First-principles data

Within r²SCAN, Mg3Ir3Ga2 (Immm, orthorhombic) is found to have a width of the hyperbolic region of 0.00 eV and an average interband contribution to Im(ε) in the 800–2500 nm range of 37.
PrSn2 (Cmmm) was studied in r²SCAN, where its width of the hyperbolic region equals 0.00 eV and its average interband contribution to Im(ε) in the 800–2500 nm range equals 38.